BaZrO3 (space group I4/mcm), vanadium-for-zirconium substitution, 1/8 substitution by r²SCAN -> substitutional energy 3.5 eV